DFT results

At the r2SCAN meta-GGA level, a (111) slab of monoclinic ordered Cd₀.₅Zn₀.₅Sb₀.₅As₀.₅ in P2₁/c shows a surface energy per unit area of 0.46 J m⁻².
According to r2SCAN meta-GGA, rhombohedral BeGa₂O₄ in R3̄ has a shear modulus of 58 GPa and an elastic modulus (E) of 155 GPa.
At the AMSET without the carriers' screening of phonons (r²SCAN's bands fitted to HSE06's, with spin-orbit coupling) level, orthorhombic AlPo₆Y₃ in Cmc2₁ (temperature: 900, bands: hse06, carriers: holes, doping: 19) shows an AMSET-calculated hole mobility μh at 900 K of 16 cm² V⁻¹ s⁻¹, a second-best-axis μp at 900 K computed with AMSET of 10 cm² V⁻¹ s⁻¹, a ratio of POP to total scattering rate for holes in the pristine crystal at T = 900 K of 92 %, an inverse hole lifetime due to polar phonons in the impurity-free crystal at 900 K of 172.3 per ps, a hole mobility at p = 10¹⁹ cm⁻³ and 900 K (AMSET) of 15 cm² V⁻¹ s⁻¹ and a p-type conductivity at p = 10¹⁹ cm⁻³ and 900 K (AMSET) of 24 S/cm.
According to r²SCAN+U, orthorhombic HfO₃V in Pna2₁ has a MFP above which phonons contribute half of κL at room temperature from the Boltzmann transport equation with r²SCAN+U of 59.3 nm and a four-phonon contribution to the total scattering rate of heat-carrying phonons at room temperature (BTE, r2SCAN+U) of 3.0 %.
At the HSE06+D3 level, orthorhombic BiCuSe₂ in Pnma shows a calculated direct band gap of 1.35 eV, a calculated density of 7.56 g/cc and an energy relative to competing phases of 18 meV atom⁻¹.
According to r2SCAN meta-GGA, orthorhombic Al₂GeLi₂P₄ in I222 has an enthalpy of formation of -0.55 eV per atom.
According to strained cells' stresses (r²SCAN+rVV10), BiSiTe3 in R-3 (temperature: 600, bands: hse06, carriers: holes, doping: 19) has a P-wave modulus (AMSET input) of 41 GPa.
According to r2SCAN meta-GGA, hexagonal AlN₈Si₂Ti₄ in P6₃mc has an energy width of the hyperbolic regime of 0.55 eV, a C* value in CIELAB colour space of 26, a CIELAB L* of 38, a colour coordinate a* of 21, a CIE b* of -17 and a minimum principal-axis plasma energy ħω_p,min of 0.04 eV.
According to r2SCAN meta-GGA, tetragonal N₃V₄ in I4/mmm has a calculated VBM–CBM gap of 0.00 eV.
According to r2SCAN meta-GGA, tetragonal Ge₉Mn₁₁N₂₀ in I4̄ has a net magnetic moment μ of 0.07 μB/atom.
At the r²SCAN+rVV10 level, a (110) slab of monoclinic CsGe₂Te₄Tl in P2₁/c shows a surface energy per unit area of 0.19 J m⁻².
At the r2SCAN meta-GGA level, V3BN in Pnma shows a calculated density of 6.08 g/cc, an energy relative to competing phases of 198 meV atom⁻¹, a cohesive energy (E_coh) of 5.82 eV per atom and a Fermi-level density of states of 0.48 per eV per atom.
According to r2SCAN meta-GGA, tetragonal Cu₂NiZn in P4/mmm (spin-orbit: if heavy) has an electrical resistivity due to phonon scattering at room temperature in the direction of highest conductivity (r²SCAN plus any spin-orbit coupling correction) of 3.29 μΩ-cm, a resistivity anisotropy ρ_max/ρ_min (r2SCAN, with any spin-orbit correction) of 2.22, a phonon contribution to the resistivity at 77 K from Ziman's formula with the r2SCAN functional and any spin-orbit coupling (SOC) correction of 0.59 μΩ-cm, a d ln ρe-ph/dT at room temperature (r2SCAN, SOC-corrected where applicable) of 0.364 % per K, an electron Drude lifetime τD at room temperature from r2SCAN, with spin–orbit correction if any of 34.2 fs and a r2SCAN plasma energy including any spin-orbit correction of 5.96 eV.
According to r²SCAN+U, rhombohedral HgNiO₂ in R3̄m has an enthalpy of formation of -0.84 eV per atom.
At the r2SCAN meta-GGA level, Ca2Tm5S8 in I4/mmm shows a reflectance difference between polarizations at 555 nm of 2 points.
According to revTPSS, rhombohedral Cu₇Ho₃Mn₂ in R3̄m (remark: 4f moments left out) has a maximum local moment m_max of 3.17 μ_B, a magnetization of 0.39 T, a magnitude of the spin polarization at the Fermi level of 27 % and an energy change from FM to the most stable non-FM ordering of 13 meV per magnetic atom.
At the r²SCAN+U level, delafossite CuLaO₂ in R3̄m shows a calculated density of 5.36 g/cc and an energy relative to competing phases of 4 meV atom⁻¹.
At the r2SCAN meta-GGA level, Sm3Cu2O6 in I4/mmm shows an enthalpy of formation of -2.72 eV per atom.
According to r2SCAN meta-GGA, Ca2LaN2 in R-3m has an electron-phonon resistivity at room temperature along the direction of highest conductivity of 10.83 μΩ-cm.
According to B3LYP, NaAlTi7O16 in Pmm2 has a static dielectric constant of 24.4.
According to r²SCAN's bands fitted to HSE06's (with spin-orbit coupling), rhombohedral BaBi₂Mg₄Sn in R3̄m (temperature: 900, bands: hse06, carriers: electrons, doping: 19) has a bandgap of the input band structure (HSE06 with SOC) of 0.31 eV.
At the r²SCAN+rVV10 level, trigonal Pt₂S₆Si in P3̄1m shows an enthalpy of formation of -0.57 eV per atom.
At the r2SCAN meta-GGA level, monoclinic AgAl₃O₁₂Si₃Tl₂ in Cc shows a maximum over directions of the r2SCAN lattice thermal conductivity (LTC) at room temperature of 1.30 W/(m·K).
At the r2SCAN meta-GGA level, RbBaSnNbO6 in P4/nmm shows a mean atomic volume of 13.7 Å³ per atom.
According to HSE06, on the structure from r²SCAN+U, of the electrons alone, at long wavelengths, MgVO3 in Pnma has a RI of 2.384 and an optical birefringence of 0.163.
At the HSEsol level, LiCuSc2O2Se2 in P-4m2 shows a mean atomic volume of 14.4 Å³ per atom.
According to r2SCAN meta-GGA, trigonal CaLi₂O₂ in P3̄m1 (temperature: 300, grain: 20) has a largest eigenvalue of κ_lat (r2SCAN, phonon BTE, T = 300 K) of 9.72 W/(m·K), an isotope-pure κph at room temperature, averaged over directions (BTE, r2SCAN) of 9.40 W/(m·K), a τ_4ph⁻¹/τ_tot⁻¹ for heat-carrying modes (r2SCAN-BTE, T = 300 K) of 7.4 %, a thermal-conductivity-weighted median phonon mean free path at room temperature from r2SCAN BTE calculations of 22.7 nm, a r2SCAN phonon thermal conductivity in the a direction at room temperature from Boltzmann transport theory of 9.72 W/(m·K) and a phonon thermal conductivity along b at room temperature from r²SCAN Boltzmann transport calculations of 9.72 W/(m·K).
At the strained cells' levels (r²SCAN, without spin-orbit coupling) level, FeSi-type osmium monosilicide (temperature: 600, bands: hse06, carriers: holes, doping: 19) shows a hole deformation potential of 2.2 eV.
According to r²SCAN+U, rhombohedral AlCuO₄Si in R3 has a calculated direct band gap of 2.34 eV.
According to HSE06 hybrid DFT, Gd2W3O12 in Ia-3d has a mean atomic volume of 20.2 Å³ per atom.
According to Boltzmann equation in r²SCAN, CdGeN2 in I-42d (temperature: 300) has an isotropic average of the lattice thermal conductivity at room temperature at the r2SCAN level of 27.1 W/(m·K), a r2SCAN BTE phonon thermal conductivity κph in the direction of poorest heat conduction at room temperature of 25.19 W/(m·K), a κph anisotropy ratio (max/min, 300 K, r2SCAN-BTE) of 1.11, a mean fractional phonon linewidth at room temperature from r²SCAN Boltzmann transport calculations of 0.71 % and a fractional contribution of intermode tunnelling to κph at room temperature from the phonon Boltzmann equation in r2SCAN of 0.57 %.
At the r2SCAN meta-GGA level, orthorhombic KNa₂O₄P in Pmn2₁ shows a net magnetic moment μ of 0.00 μB/atom.